Task: estimate the ωB97M-V//ωB97X-D3(BJ) result for the gas-phase dissociation Nb(vinyl)Cl4⁺ (rearranged) → NbCl4 + C2H3⁺ (remark: not checked against measurements; far from the other functionals).
Answer: dissociation energy at 0 K 1.98 eV

Q: What does ωB97M-V//ωB97X-D3(BJ) give for the gas-phase dissociation MoSF2⁺ → MoSF + F⁺ (remark: not checked against measurements)?
A: The dissociation energy at 0 K is 13.73 eV.